Calculated properties

Zr2Mo2C3 (C2/m, monoclinic)
functional: DFT (r2SCAN)
real permittivity ε′ at 633 nm: 9.0
imaginary part of the dielectric function at 633 nm: 20

Na (Im-3m)
functional: DFT (r2SCAN)
real permittivity ε′ at 633 nm: -8.6
imaginary part of the dielectric function at 633 nm: 0.50

Ca3Ag4Al2 (C2/m)
functional: DFT (r2SCAN)
real permittivity ε′ at 633 nm: -12
imaginary part of the dielectric function at 633 nm: 17

NiPd2Sb6 (P-31m)
functional: DFT (r2SCAN)
real permittivity ε′ at 633 nm: -10
imaginary part of the dielectric function at 633 nm: 26